Computed values

r²SCAN run on Ge (Fd-3m) with Mg on 1.56% of the Ge sites (6.8×10²⁰ cm⁻³), periodic array of neutral dopants, at the undoped r2SCAN lattice (remark: not checked against measurements) finished: calculated strain-only band gap change ΔEg on doping = -0.023 eV